## Ca4V2O9 (P-3c1)
r²SCAN results
density: 3.61 g/cm³
energy above competing phases: 125 meV/atom
cohesive energy: 5.86 eV/atom

## GdIrSi3 (I4mm, tetragonal)
r²SCAN results
density: 8.38 g/cm³
energy above competing phases: -21 meV/atom
cohesive energy: 5.86 eV/atom
states at Fermi level: 0.27 per eV per atom

## TiVO3 (R3c, rhombohedral)
r2SCAN+U results
density: 4.69 g/cm³
energy above competing phases: 16 meV/atom

## Mn2Pd6Cu (P42/mnm)
r2SCAN+rVV10 results
density: 10.48 g/cm³
energy above competing phases: 3 meV/atom
cohesive energy: 4.53 eV/atom
states at Fermi level: 0.33 per eV per atom